{"compound": "Co₂FeHf₄", "space_group": "R-3m", "method": "r2SCAN + SOC", "Fe orbital moment for magnetization along the a axis [Bohr magnetons]": 0.004, "m_orb(Fe) for M ∥ [0.50 1 −0.68] [Bohr magnetons]": 0.004, "m_orb(Co) for M ∥ [0.50 1 −0.68] [Bohr magnetons]": 0.045}
{"compound": "Co₄Fe₃Ti", "space_group": "Pmmm", "method": "r2SCAN + SOC", "Ti orbital moment for magnetization along the a axis [Bohr magnetons]": -0.018, "Ti orbital moment for magnetization along the b axis [Bohr magnetons]": -0.015}
{"compound": "MnPd₅Zn₆", "space_group": "Immm", "method": "r2SCAN + SOC", "Mn orbital moment for magnetization along the b axis [Bohr magnetons]": 0.007, "Mn orbital moment for magnetization along the a axis [Bohr magnetons]": 0.009}
{"compound": "B19 PtV", "method": "r2SCAN + SOC", "V orbital moment for magnetization along the b axis [Bohr magnetons]": -0.013}
{"compound": "Ni₂PtZn", "space_group": "P4/mmm", "method": "r2SCAN + SOC", "m_orb(Ni) for M ∥ c [Bohr magnetons]": 0.040, "Ni orbital moment for magnetization along the a axis [Bohr magnetons]": 0.025, "Pt orbital moment for magnetization along the a axis [Bohr magnetons]": 0.053}
{"compound": "AgCoZr₂", "space_group": "P4/mmm", "method": "r2SCAN + SOC", "Zr orbital moment for magnetization along the b axis [Bohr magnetons]": -0.007}
{"compound": "CoNiPd4", "space_group": "C2/m", "method": "r2SCAN + SOC", "m_orb(Co) for M ∥ [1 0 0.83] [Bohr magnetons]": 0.098, "m_orb(Ni) for M ∥ [1 0 0.83] [Bohr magnetons]": 0.070, "m_orb(Co) for M ∥ [0.02 0 1] [Bohr magnetons]": 0.077, "m_orb(Ni) for M ∥ [0.02 0 1] [Bohr magnetons]": 0.060}
{"compound": "Ca₃Cr₂Li₄N₆", "space_group": "C2/m", "method": "r2SCAN + SOC", "m_orb(Cr) for M ∥ [1 0 −0.13] [Bohr magnetons]": -0.019}
{"compound": "FeLa₃LiO₈Sr", "space_group": "Amm2", "method": "r2SCAN + SOC", "m_orb(Fe) for M ∥ c [Bohr magnetons]": 0.002, "Fe orbital moment for magnetization along the b axis [Bohr magnetons]": 0.019}
{"compound": "MoMnSi", "space_group": "P-62m", "method": "r2SCAN + SOC", "m_orb(Mn) for M ∥ c [Bohr magnetons]": 0.038, "m_orb(Mn) for M ∥ [210] [Bohr magnetons]": 0.032}
{"compound": "CoLaNP", "space_group": "P4/nmm", "method": "r2SCAN + SOC", "m_orb(Co) for M ∥ c [Bohr magnetons]": 0.021, "Co orbital moment for magnetization along the a axis [Bohr magnetons]": 0.009}
{"compound": "Cl₆Cs₂MnRb", "space_group": "I4/mmm", "method": "r2SCAN + SOC", "m_orb(Mn) for M ∥ c [Bohr magnetons]": -0.009, "Mn orbital moment for magnetization along the a axis [Bohr magnetons]": 0.005}
{"compound": "CrHf₂Pt₉", "space_group": "P4/mmm", "method": "r2SCAN + SOC", "m_orb(Cr) for M ∥ c [Bohr magnetons]": 0.072, "m_orb(Cr) for M ∥ [110] [Bohr magnetons]": 0.091}
{"compound": "Ca₂FeNi₃P₄", "space_group": "P-4m2", "method": "r2SCAN + SOC", "m_orb(Fe) for M ∥ c [Bohr magnetons]": 0.029, "Fe orbital moment for magnetization along the a axis [Bohr magnetons]": 0.058}
{"compound": "Au₄Mn", "space_group": "C2/m", "method": "r2SCAN + SOC", "m_orb(Mn) for M ∥ [−0.22 0 1] [Bohr magnetons]": 0.003, "Mn orbital moment for magnetization along the b axis [Bohr magnetons]": 0.001}
{"compound": "FePt₉Sc₂", "space_group": "P4/mmm", "method": "r2SCAN + SOC", "m_orb(Fe) for M ∥ c [Bohr magnetons]": 0.070, "m_orb(Sc) for M ∥ [110] [Bohr magnetons]": -0.003, "m_orb(Fe) for M ∥ [110] [Bohr magnetons]": 0.056}
{"compound": "Zr2FeGe", "space_group": "P21/m", "method": "r2SCAN + SOC", "m_orb(Fe) for M ∥ [1 0 0.31] [Bohr magnetons]": 0.054, "Fe orbital moment for magnetization along the b axis [Bohr magnetons]": 0.050}
{"compound": "GaInMnS₄", "space_group": "R3m", "method": "r2SCAN + SOC", "m_orb(Mn) for M ∥ [212] [Bohr magnetons]": 0.005, "Mn orbital moment for magnetization along the b axis [Bohr magnetons]": 0.005}
{"compound": "Co₆Fe₅Rh", "space_group": "Cmmm", "method": "r2SCAN + SOC", "Rh orbital moment for magnetization along the a axis [Bohr magnetons]": 0.098, "m_orb(Rh) for M ∥ c [Bohr magnetons]": 0.083}
{"compound": "AlCrIrTi", "space_group": "F-43m", "method": "r2SCAN + SOC", "m_orb(Cr) for M ∥ [1 −1 1] [Bohr magnetons]": 0.067, "m_orb(Ti) for M ∥ [110] [Bohr magnetons]": -0.008, "m_orb(Cr) for M ∥ [110] [Bohr magnetons]": 0.057}
{"compound": "Pd₂Pt₂Rh", "space_group": "C2/m", "method": "r2SCAN + SOC", "m_orb(Rh) for M ∥ [2 0 −3] [Bohr magnetons]": 0.064, "m_orb(Pd) for M ∥ [2 0 −3] [Bohr magnetons]": 0.010, "m_orb(Pt) for M ∥ [2 0 −3] [Bohr magnetons]": 0.132, "m_orb(Rh) for M ∥ [0.71 0 1] [Bohr magnetons]": 0.071, "m_orb(Pd) for M ∥ [0.71 0 1] [Bohr magnetons]": 0.020, "m_orb(Pt) for M ∥ [0.71 0 1] [Bohr magnetons]": 0.112}
{"compound": "CoPd₂", "space_group": "I4/mmm", "method": "r2SCAN + SOC", "Pd orbital moment for magnetization along the a axis [Bohr magnetons]": 0.026}
{"compound": "CrPZr", "space_group": "P4/nmm", "method": "r2SCAN + SOC", "m_orb(Cr) for M ∥ c [Bohr magnetons]": -0.006, "Cr orbital moment for magnetization along the a axis [Bohr magnetons]": -0.005}
{"compound": "CoCuInZr", "space_group": "F-43m", "method": "r2SCAN + SOC", "m_orb(Zr) for M ∥ [1 −1 1] [Bohr magnetons]": -0.008}
{"compound": "BFe₂Si₂Y", "space_group": "P4/mmm", "method": "r2SCAN + SOC", "Si orbital moment for magnetization along the a axis [Bohr magnetons]": -0.002}
{"compound": "Co₂LaY₂", "space_group": "C2/c", "method": "r2SCAN + SOC", "m_orb(Y) for M ∥ [−0.29 0 1] [Bohr magnetons]": -0.003, "m_orb(Co) for M ∥ [−0.29 0 1] [Bohr magnetons]": 0.051, "Y orbital moment for magnetization along the b axis [Bohr magnetons]": 0.005, "Co orbital moment for magnetization along the b axis [Bohr magnetons]": 0.049}
{"compound": "Ba₂NiRhSi₂", "space_group": "P-4m2", "method": "r2SCAN + SOC", "m_orb(Ni) for M ∥ c [Bohr magnetons]": 0.014}
{"compound": "Mn₃Mo₄", "space_group": "P6/mmm", "method": "r2SCAN + SOC", "m_orb(Mn) for M ∥ c [Bohr magnetons]": 0.012, "Mn orbital moment for magnetization along the a axis [Bohr magnetons]": 0.014}
{"compound": "AsTe₄V", "space_group": "C2/m", "method": "r2SCAN + SOC", "m_orb(V) for M ∥ [103] [Bohr magnetons]": 0.001}
{"compound": "V4MoSb4", "space_group": "I4/m", "method": "r2SCAN + SOC", "m_orb(Mo) for M ∥ c [Bohr magnetons]": -0.001, "Mo orbital moment for magnetization along the a axis [Bohr magnetons]": -0.008}
{"compound": "LaMnN₂", "space_group": "Pmmn", "method": "r2SCAN + SOC", "m_orb(Mn) for M ∥ [1 0.02 0] [Bohr magnetons]": -0.010, "m_orb(Mn) for M ∥ c [Bohr magnetons]": -0.007}
{"compound": "Br₇Mn₂Na₂", "space_group": "C2/m", "method": "r2SCAN + SOC", "m_orb(Mn) for M ∥ [1 0 0.77] [Bohr magnetons]": 0.027, "m_orb(Mn) for M ∥ [1 0 −2] [Bohr magnetons]": 0.023}